First-principles data

At the r2SCAN+D3(BJ) level, Al3SbAs2 (P3m1) shows an electron effective mass m* of 0.13 m₀. Measurements on MoN (phase not stated) find a formation enthalpy of -70 kJ/mol. At the optB88-vdW level, molybdenum nitride (MoN) (P63/mmc) (remark: doubtful: it includes the strain energy of another functional's geometry) shows an E_f of -0.79 eV per atom. In the lab, Ga2CdO4 (Fd-3m) shows a formation enthalpy of -324.1 kcal/mol, or -2.008 eV/atom (298 K). At the PBEsol level, spinel Ga2CdO4 (Fd-3m) shows an E_f of -1.74 eV per atom. According to SevenNet-l3i5 (machine-learned potential), CaMnPb2 (I-4m2) (-1% biaxial strain in the (001) plane) has a V/N of 26.7 A^3/atom. According to vdW-DF-cx, calcium copper phosphide (CaCuP) (P63/mmc) (-0.5% biaxial strain in the (0001) plane) has a density of states N(E) averaged over approximately EF ± 0.2 eV of 0.155 states/eV per atom. According to LDA, tantalum rhenium selenide (TaReSe4) (P-6m2) has a density of states N(E) averaged over approximately EF ± 0.2 eV of 0.766 states/eV per atom. According to r2SCAN+SOC, hafnium tantalum nitride (Hf2Ta5N7) (C2/m) (on the lattice of Hf2Ru5N7) has a density of states N(E) averaged over approximately EF ± 0.4 eV of 0.338 states/eV per atom. According to SevenNet-0 (machine-learned potential), ordered NaBa1.5Sr1.5 (R3m) has a K0 of 19 GPa. According to r²SCAN, intermetallic SmPd2Zn2 (I4/mmm) has a density of states N(E) averaged over approximately EF ± 0.2 eV of 0.981 states/eV per atom, a spin polarization around the Fermi energy of 68.19 % and a maximum site-projected spin moment of 5.415 μB. At the EAM (force field) level, intermetallic Cu5Co4Ni (P4/mmm) (remark: doubtful: it relaxed to a cell whose proportions differ from the given one's by over 8%) shows a single-crystal elastic constant C11 of 110.5 GPa, a single-crystal elastic constant C12 of 149.6 GPa, a single-crystal elastic constant C13 of 108.9 GPa, a single-crystal elastic constant C33 of 156.7 GPa and a single-crystal elastic constant C44 of 82.58 GPa. At the MS2 level, Sn3Ge2Si (Cm) shows a density of states N(E) averaged over approximately EF ± 0.2 eV of 0.035 states/eV per atom. According to LDA, CaCNi3 (Pm-3m) has an E_f of -0.10 eV per atom. According to PBEsol, HfGeSiN4 (Pm) (remark: doubtful) has a direction-averaged hole mass mh (harmonic mean) of 1.552 m₀. At the PET-MAD-S 1.6 (machine-learned potential) level, cubic AlF3 (-3% biaxial strain in the (001) plane, other dimensions held) shows a strain energy Es of 25.28 meV atom⁻¹ and an average of the two in-plane principal stresses (tension taken as positive) of -12.60 GPa. According to PBEsol, PtSn3S7Se (R3m) (+0.5% uniaxial strain along [0001]) (remark: doubtful) has a one-third of the trace of the high-frequency dielectric tensor of 8.291 and a static refractive index n(0) averaged over directions of 2.879. According to MACE-MPA-0 (machine-learned potential), NbNaNCl (P-6m2) has a V/N of 14.4 A^3/atom.